Calculated properties

VTlF<sub>2</sub> (11-20) (No. 166) (d<sub>slab</sub> = 4.9 Å) was studied in HSE06, where its net magnetization equals 0.7 μ_B/atom.
Within r²SCAN+rVV10, Ba<sub>2</sub>PoMnO<sub>6</sub> (110) (No. 225) (d<sub>slab</sub> = 5.8 Å) (remark: not the ground state) is found to have a net magnetization of 0.3 μ_B/atom.
The (110) surface of NiMoO4 (Cmcm) (4.7 Å film) was studied in HISS, where its net magnetization equals 0.3 μ_B/atom.
Within PBEsol, Mn<sub>3</sub>Pt (111) (No. 221) (d<sub>slab</sub> = 4.1 Å) is found to have a net magnetization of 0.0 μ_B/atom.
A 2D slab of FeTa<sub>2</sub>S<sub>6</sub> (No. 12) (2 layers thick) was studied in SCAN+rVV10, where its net magnetization equals 0.3 μ_B/atom.
A thin film exposing the (0001) face of CrCo<sub>3</sub> (roughly 8 Å in thickness, outermost Co sites occupied by Fe) was studied in LDA (remark: doubtful), where its net magnetization equals 0.6 μ_B/atom.
Fe<sub>4</sub>Co<sub>8</sub>In<sub>3</sub>Ga (No. 221) was studied in PBEsol, where its net magnetization equals 1.3 μ_B/atom.
The (0001) surface of Ta2NbCo9 (R-3m) (18.5 Å film) was studied in r2SCAN, where its net magnetization equals 0.5 μ_B/atom.
Within r2SCAN, Mn<sub>2</sub>SnF<sub>6</sub> (11-20) (No. 162) (d<sub>slab</sub> = 11.1 Å) is found to have a net magnetization of 1.1 μ_B/atom.
A 2D slab of MoTlOI<sub>4</sub> (No. 5) (1 layer thick) was studied in HISS (remark: not the ground state), where its net magnetization equals 0.1 μ_B/atom.
A thin film exposing the (110) face of K<sub>2</sub>CuO<sub>2</sub> (~11 Å thick, indexed on the ordered crystal's axes, outermost Cu replaced by Hg) was studied in HSE06, where its net magnetization equals 0.1 μ_B/atom.
RhSeSO8 (Cm) was studied in HSE06+D3(BJ), where its net magnetization equals 0.1 μ_B/atom.